First-principles data

| crystal | system | theory | remark | result |
|---|---|---|---|---|
| amorphous oxide of Ga and Zn in the atomic ratio 5:1 | O atom (bonded to 3 Ga; 3.44 Å from the defect) at an O vacancy (charge +2; the missing O was bonded to 2 Ga and 1 Zn; nearest metals Ga at 1.8 Å, Zn at 2.4 Å, Ga at 2.5 Å, Ga at 3.2 Å and Ga at 3.5 Å) | r2SCAN meta-GGA | such values missed their lab check; a learned potential made the glass | quadrupole coupling C_Q of ¹⁷O 4.77 MHz; field-gradient asymmetry η 0.46 |
| amorphous In-Ga oxide (In:Ga = 1:2) | O atom (neighbours Ga at 1.86 Å (which has 4 O), Ga at 1.87 Å (5 O), Ga at 1.91 Å (4 O); 3.06 Å from the defect) at an O vacancy (charge +2; the missing O was bonded to 2 Ga; nearest metals Ga at 1.9 Å, Ga at 2.7 Å, Ga at 2.8 Å, In at 2.8 Å and Ga at 3.1 Å) | r2SCAN meta-GGA | such values missed their lab check; a learned potential made the glass | quadrupole coupling C_Q of ¹⁷O 4.54 MHz; field-gradient asymmetry η 0.33 |
| a-In–Ga–Zn–O with cation ratio In:Ga:Zn = 3:2:1 | O atom (bonded to 4 In; 2.63 Å from the defect) at an O vacancy (charge 0; the missing O was bonded to 4 In; nearest metals In at 1.7 Å, In at 2.1 Å, In at 2.1 Å, In at 2.3 Å and Ga at 3.3 Å) | HSE06 on r2SCAN geometries | such values missed their lab check; a learned potential made the glass | quadrupole coupling C_Q of ¹⁷O 2.69 MHz |
| a-In–Ga–Zn–O with cation ratio In:Ga:Zn = 2:1:3 | O atom (bonded to 1 In and 3 Zn at 1.94 to 2.19 Å), pristine structure from quench run 3 | r2SCAN with semicore states | such values missed their lab check; a learned potential made the glass | quadrupole coupling C_Q of ¹⁷O 1.41 MHz |
| amorphous InGaZnO4 | O atom (neighbours Ga at 2.02 Å (which has 5 O), In at 2.08 Å (5 O), In at 2.10 Å (5 O), Zn at 2.40 Å (5 O); 2.55 Å from the defect) at an O vacancy with one H 2.2 Å away (charge -1; as H on metal; the missing O was bonded to 1 In, 1 Ga and 1 Zn; the metals nearest to the vacant site are In at 1.6 Å, Ga at 1.7 Å, Zn at 2.5 Å, Zn at 2.7 Å and Ga at 3.7 Å) | r2SCAN meta-GGA | such values missed their lab check; a learned potential made the glass; metals trap two of the electrons, and in HSE06 such forms are almost never as stable as charge +1 | quadrupole coupling C_Q of ¹⁷O 4.03 MHz; field-gradient asymmetry η 0.08 |
| amorphous Ga-Zn oxide (Ga:Zn = 1:5) | O atom (bonded to 1 Ga and 3 Zn; 2.79 Å from the defect) at an O vacancy (charge 0; the missing O was bonded to 4 Zn; nearest metals Zn at 1.5 Å, Zn at 1.7 Å, Zn at 2.4 Å, Zn at 2.9 Å and Zn at 3.0 Å) | r2SCAN meta-GGA | such values missed their lab check; a learned potential made the glass; includes a lasting rearrangement of the glass | quadrupole coupling C_Q of ¹⁷O -1.53 MHz; field-gradient asymmetry η 0.73 |
| amorphous oxide of In and Zn in the atomic ratio 1:3 | O atom (bonded to 4 Zn; 3.06 Å from the defect) at an O vacancy holding one H (charge +1; as H on metal; the missing O was bonded to 1 In and 3 Zn; nearest metals In at 1.8 Å, Zn at 2.1 Å, Zn at 2.2 Å, Zn at 2.2 Å and In at 3.3 Å) | HSE06 on r2SCAN geometries | such values missed their lab check; a learned potential made the glass | quadrupole coupling C_Q of ¹⁷O -2.17 MHz |
| a-In–Ga–Zn–O with cation ratio In:Ga:Zn = 1:1:2 | O atom (bonded to 2 Ga and 1 Zn at 1.87 to 1.94 Å), pristine structure from quench run 7 | LAK on r2SCAN geometries | such values missed their lab check; a learned potential made the glass | quadrupole coupling C_Q of ¹⁷O 4.65 MHz |
| amorphous oxide of Ga and Zn in the atomic ratio 1:1 | O atom (bonded to 1 Ga and 2 Zn at 1.84 to 2.07 Å), pristine structure from quench run 7 | r2SCAN with semicore states | such values missed their lab check; a learned potential made the glass | quadrupole coupling C_Q of ¹⁷O 4.17 MHz |
| a-In–Ga–Zn–O with cation ratio In:Ga:Zn = 2:1:1 | O atom (bonded to 1 In and 3 Zn at 1.89 to 2.25 Å), pristine structure from quench run 8 | r2SCAN with semicore states | such values missed their lab check; a learned potential made the glass | quadrupole coupling C_Q of ¹⁷O 1.42 MHz |
| a-In–Ga–Zn–O with cation ratio In:Ga:Zn = 2:3:1 | O atom (bonded to 2 In and 1 Ga; 2.82 Å from the defect) at an O vacancy (charge +2; the missing O was bonded to 1 In and 2 Ga; nearest metals Ga at 2.2 Å, In at 2.2 Å, Ga at 2.8 Å, Zn at 3.0 Å and In at 3.1 Å) | LAK on r2SCAN geometries | such values missed their lab check; a learned potential made the glass | quadrupole coupling C_Q of ¹⁷O 5.51 MHz |
| a-In–Ga–Zn–O with cation ratio In:Ga:Zn = 4:1:1 | O atom (bonded to 2 In and 1 Ga; 2.77 Å from the defect) at an O vacancy holding one H (charge +1; as H on metal; the missing O was bonded to 4 In; nearest metals In at 2.1 Å, In at 2.3 Å, In at 2.5 Å, In at 2.6 Å and Ga at 3.3 Å) | LAK on r2SCAN geometries | such values missed their lab check; a learned potential made the glass | quadrupole coupling C_Q of ¹⁷O 5.14 MHz |
| amorphous In-Zn oxide (In:Zn = 1:2) | O atom (bonded to 4 Zn; 3.45 Å from the defect) at interstitial H (charge -1; as H on metal; nearest metals Zn at 1.7 Å, Zn at 1.8 Å, In at 2.9 Å, Zn at 3.0 Å and Zn at 3.2 Å) | LAK on r2SCAN geometries | such values missed their lab check; a learned potential made the glass; usually not the lowest form at this charge | quadrupole coupling C_Q of ¹⁷O 1.56 MHz |
| a-Ga₂O₃ | O atom (bonded to 3 Ga; 3.41 Å from the defect) at interstitial H (charge +1; as a hydroxyl; nearest metals Ga at 2.3 Å, Ga at 2.4 Å, Ga at 2.4 Å, Ga at 2.5 Å and Ga at 2.9 Å) | r2SCAN meta-GGA | such values missed their lab check; a learned potential made the glass | quadrupole coupling C_Q of ¹⁷O 5.94 MHz; field-gradient asymmetry η 0.56 |
| amorphous oxide of In and Zn in the atomic ratio 5:1 | O atom (bonded to 3 In and 1 Zn; to 3 In without the defect; 3.60 Å from the defect) at an O vacancy (charge +2; the missing O was bonded to 3 In; nearest metals In at 1.9 Å, In at 2.1 Å, In at 3.0 Å, In at 3.6 Å and In at 3.7 Å) | r2SCAN meta-GGA | such values missed their lab check; a learned potential made the glass; includes a lasting rearrangement of the glass | quadrupole coupling C_Q of ¹⁷O 5.58 MHz; field-gradient asymmetry η 0.81 |
| amorphous In-Ga-Zn oxide (In:Ga:Zn = 3:1:2) | O atom (bonded to 1 In, 1 Ga and 2 Zn; 2.49 Å from the defect) at an O vacancy holding one H (charge -1; as H on metal; the missing O was bonded to 3 In; nearest metals In at 1.9 Å, In at 2.2 Å, In at 2.2 Å, Zn at 3.5 Å and Zn at 3.5 Å) | HSE06 on r2SCAN geometries | such values missed their lab check; a learned potential made the glass; it may ionize in a larger cell; metals trap two of the electrons, and in HSE06 such forms are almost never as stable as charge +1; includes a lasting rearrangement of the glass | quadrupole coupling C_Q of ¹⁷O 4.48 MHz |
| amorphous oxide of In and Zn in the atomic ratio 2:1 | O atom (bonded to 2 In and 2 Zn at 2.00 to 2.13 Å), pristine structure from quench run 8 | LAK on r2SCAN geometries | such values missed their lab check; a learned potential made the glass | quadrupole coupling C_Q of ¹⁷O -2.36 MHz |
| a-In–Ga–Zn–O with cation ratio In:Ga:Zn = 5:1:6 | O atom (bonded to 1 In and 3 Zn; 3.70 Å from the defect) at interstitial H (charge -1; as H on metal; nearest metals Zn at 1.7 Å, Zn at 1.8 Å, Zn at 2.9 Å, Zn at 2.9 Å and In at 3.1 Å) | LAK on r2SCAN geometries | such values missed their lab check; a learned potential made the glass; usually not the lowest form at this charge | quadrupole coupling C_Q of ¹⁷O -4.62 MHz |
| a-In–Ga–Zn–O with cation ratio In:Ga:Zn = 2:1:2 | O atom (of a hydroxyl; neighbours Zn at 2.07 Å (which has 3 O), In at 2.24 Å (6 O), Zn at 2.25 Å (5 O); H at 0.966 Å; 0.97 Å from the defect) at interstitial H (charge -1; as a hydroxyl; nearest metals Zn at 2.6 Å, Zn at 2.7 Å, In at 2.7 Å, Ga at 3.0 Å and Zn at 3.2 Å) | LAK on r2SCAN geometries | such values missed their lab check; a learned potential made the glass; it may ionize in a larger cell; metals trap two of the electrons, and in HSE06 such forms are almost never as stable as charge +1; includes a lasting rearrangement of the glass | quadrupole coupling C_Q of ¹⁷O -7.28 MHz; field-gradient asymmetry η 0.58 |
| amorphous In-Ga-Zn oxide (In:Ga:Zn = 3:1:1) | O atom (bonded to 2 In and 1 Ga; 3.16 Å from the defect) at an O vacancy holding one H (charge +1; as H on metal; the missing O was bonded to 2 In and 2 Zn; nearest metals Zn at 1.9 Å, Zn at 1.9 Å, In at 2.1 Å, In at 2.5 Å and Zn at 3.7 Å) | r2SCAN meta-GGA | such values missed their lab check; a learned potential made the glass | quadrupole coupling C_Q of ¹⁷O 3.81 MHz; field-gradient asymmetry η 0.21 |
| amorphous oxide of In and Ga in the atomic ratio 2:1 | O atom (bonded to 3 In and 1 Ga; 2.42 Å from the defect) at interstitial H (charge +1; as a hydroxyl; nearest metals In at 2.6 Å, Ga at 2.6 Å, In at 2.7 Å, In at 2.8 Å and In at 3.5 Å) | r2SCAN meta-GGA | such values missed their lab check; a learned potential made the glass | quadrupole coupling C_Q of ¹⁷O 1.96 MHz; field-gradient asymmetry η 0.47 |
| amorphous oxide of Ga and Zn in the atomic ratio 1:2 | O atom (bonded to 2 Ga and 1 Zn; 3.70 Å from the defect) at an O vacancy holding two H (charge +2; as one H on metal and a hydroxyl; the missing O was bonded to 1 Ga and 3 Zn; nearest metals Zn at 1.7 Å, Zn at 2.0 Å, Zn at 2.9 Å, Ga at 3.0 Å and Zn at 3.1 Å) | HSE06 on r2SCAN geometries | such values missed their lab check; a learned potential made the glass; includes a lasting rearrangement of the glass | quadrupole coupling C_Q of ¹⁷O 5.26 MHz |
| amorphous oxide of In and Ga in the atomic ratio 3:1 | O atom (bonded to 3 In; 3.42 Å from the defect) at an O vacancy (charge 0; the missing O was bonded to 2 In and 1 Ga; nearest metals In at 1.6 Å, Ga at 1.6 Å, In at 2.3 Å, In at 3.2 Å and Ga at 3.5 Å) | HSE06 on r2SCAN geometries | such values missed their lab check; a learned potential made the glass | quadrupole coupling C_Q of ¹⁷O 6.44 MHz |
| amorphous oxide of In and Ga in the atomic ratio 1:5 | O atom (bonded to 1 In and 2 Ga; to 1 In and 3 Ga without the defect; 3.50 Å from the defect) at interstitial H (charge -1; as a hydroxyl; nearest metals Ga at 2.4 Å, Ga at 2.6 Å, Ga at 2.7 Å, Ga at 2.7 Å and Ga at 2.8 Å) | LAK on r2SCAN geometries | such values missed their lab check; a learned potential made the glass; metals trap two of the electrons, and in HSE06 such forms are almost never as stable as charge +1 | quadrupole coupling C_Q of ¹⁷O 5.45 MHz |
| a-In–Ga–Zn–O with cation ratio In:Ga:Zn = 1:3:2 | O atom (bonded to 2 Ga and 1 Zn; 3.56 Å from the defect) at interstitial H (charge +1; as a hydroxyl; nearest metals Ga at 2.4 Å, Zn at 2.6 Å, In at 3.0 Å, Ga at 3.1 Å and Zn at 3.3 Å) | HSE06 on r2SCAN geometries | such values missed their lab check; a learned potential made the glass | quadrupole coupling C_Q of ¹⁷O 5.86 MHz |
| a-In–Ga–Zn–O with cation ratio In:Ga:Zn = 1:2:1 | O atom (bonded to 3 Ga and 1 Zn at 1.87 to 2.28 Å), pristine structure from quench run 7 | LAK on r2SCAN geometries | such values missed their lab check; a learned potential made the glass | quadrupole coupling C_Q of ¹⁷O 3.05 MHz |
| amorphous oxide of In and Zn in the atomic ratio 1:1 | O atom (bonded to 2 In and 2 Zn at 1.98 to 2.27 Å), pristine structure from quench run 6 | r2SCAN with semicore states | such values missed their lab check; a learned potential made the glass | quadrupole coupling C_Q of ¹⁷O -1.92 MHz |
| amorphous oxide of Ga and Zn in the atomic ratio 2:1 | O atom (bonded to 2 Ga and 1 Zn at 1.84 to 2.00 Å), pristine structure from quench run 6 | r2SCAN with semicore states | such values missed their lab check; a learned potential made the glass | quadrupole coupling C_Q of ¹⁷O 4.99 MHz |
| a-In–Ga–Zn–O with cation ratio In:Ga:Zn = 1:4:1 | O atom (bonded to 2 Ga and 1 Zn; 3.72 Å from the defect) at interstitial H (charge -1; as a hydroxyl; nearest metals Zn at 2.4 Å, Ga at 2.4 Å, Ga at 2.4 Å, Ga at 2.5 Å and Ga at 2.7 Å) | HSE06 on r2SCAN geometries | such values missed their lab check; a learned potential made the glass; metals trap two of the electrons, and in HSE06 such forms are almost never as stable as charge +1; includes a lasting rearrangement of the glass | quadrupole coupling C_Q of ¹⁷O 4.93 MHz |
| a-In₂O₃ | O atom (bonded to 4 In at 2.17 to 2.19 Å), pristine structure from quench run 7 | LAK on r2SCAN geometries | such values missed their lab check; a learned potential made the glass; the sign means little, as η is near 1 | quadrupole coupling C_Q of ¹⁷O -1.01 MHz |